Simulation summary

According to PBEsol+DMFT, IrNi₂ (space group I4/mmm) has a calculated energy gap of 0.00 eV.
According to HSE06, a (1 1 0)-oriented surface of Cd₂OTe (space group I-42d) (8.2-Å-thick slab) has a calculated energy gap of 1.38 eV.
At the SCAN level, Ta₂NbTe₄ (space group Pm) shows a calculated energy gap of 0.00 eV.
At the PBEsol level, a (0 1 0)-oriented surface of GaAl₂PSb₂ (space group Cm) (8.4-Å-thick slab) shows a calculated energy gap of 0.80 eV.
According to r2SCAN+SOC, a (1 0 1)-oriented surface of Mg₅Pt₃ (space group I4/mcm) (11.7-Å-thick slab) has a calculated energy gap of 0.00 eV.
According to HSE06, a (10-11)-oriented surface of Ba₃Sr₂In₄ (space group P-3m1) (9.2-Å-thick slab) has a calculated energy gap of 0.00 eV.
At the HSEsol level, a (001) thin film of MgZrN₂ (t_film ≈ 11 Å, surface ∥ parent {11-20}_hex) shows a calculated energy gap of 2.55 eV.
At the r²SCAN level, the (10-10) surface of MgPb2S2Se (space group P-3m1) (14.0 Å film) shows a calculated energy gap of 0.92 eV.